Computed values

With LAK on r2SCAN geometries, we obtain for an O atom (neighbours Zn at 1.93 Å (which has 4 O), In at 2.01 Å (3 O), In at 2.12 Å (5 O); 2.68 Å from the defect) at an O vacancy (charge +1; the missing O was bonded to 3 In and 1 Zn; nearest metals In at 1.6 Å, In at 2.0 Å, In at 2.8 Å, Zn at 2.8 Å and Zn at 3.3 Å) in InGaZnO4 (amorphous, low density, 5.24 g/cm³) (remark: a learned potential made the glass; this form is never the stable one in HSE06) a net s spin on the atom (in its PAW sphere) of 0.005 electrons and a net p spin on the atom (in its PAW sphere) of 0.093 electrons.